Simulation summary

* Te-substituted 4H-SiC (P63mc, 2.78% of C atoms replaced, dopant density 1.3×10²¹ cm⁻³), periodic array of neutral dopants, site beside 4 Si (hexagonal), at the undoped r2SCAN lattice, site symmetry m, no spin-orbit coupling: TASK on r²SCAN geometries (remark: not checked against measurements; another form is close in energy, and other methods may prefer it) theoretical gap between the doped cell's filled and empty bands (at the sampled k-points) 0.547 eV
* Te-substituted 4H-SiC (P63mc, 6.25% of C atoms replaced, dopant density 3.0×10²¹ cm⁻³), periodic array of neutral dopants, site beside 4 Si (hexagonal), at the undoped r2SCAN lattice, site symmetry 3m, no spin-orbit coupling: DFT-r2SCAN (remark: not checked against measurements; another form is close in energy, and other methods may prefer it) theoretical gap between the doped cell's filled and empty bands (at the sampled k-points) 0.505 eV
* Ge-substituted 4H-SiC (P63mc, 6.25% of Si atoms replaced, dopant density 3.0×10²¹ cm⁻³), periodic array of neutral dopants, site beside 4 C (hexagonal), at the undoped r2SCAN lattice, site symmetry 3m, no spin-orbit coupling: HSE06 on r²SCAN geometries (remark: not checked against measurements; another form is close in energy, and other methods may prefer it; other states lie between the host-like edges) theoretical gap between the doped cell's filled and empty bands (at the sampled k-points) 3.101 eV
* Si-site-doped SiGe (F-43m) with 2.2×10²⁰ N atoms per cm³ (0.926% of that sublattice), ordered alloy, periodic array of neutral dopants, at the undoped r2SCAN lattice, no spin-orbit coupling: LAK on r²SCAN geometries (remark: not checked against measurements; other states lie between the host-like edges) theoretical gap between the doped cell's filled and empty bands (at the sampled k-points) 0.118 eV
* Sn-substituted 4H-SiC (P63mc, 2.08% of Si atoms replaced, dopant density 1.0×10²¹ cm⁻³), periodic array of neutral dopants, site beside 4 C (hexagonal), at the undoped r2SCAN lattice, site symmetry 3m, no spin-orbit coupling: LAK on r²SCAN geometries (remark: not checked against measurements; another form is close in energy, and other methods may prefer it) theoretical gap between the doped cell's filled and empty bands (at the sampled k-points) 2.979 eV
* monoclinic β polymorph of Ga2O3 (C2/m) with O-site Se doping (site fraction 2.78%, dopant density 1.6×10²¹/cm³), periodic array of neutral dopants, site beside 3 Ga (1 of them tetrahedral), at the undoped r2SCAN lattice, no spin-orbit coupling: LAK on r²SCAN geometries (remark: not checked against measurements; other states lie between the host-like edges) theoretical gap between the doped cell's filled and empty bands (at the sampled k-points) 2.631 eV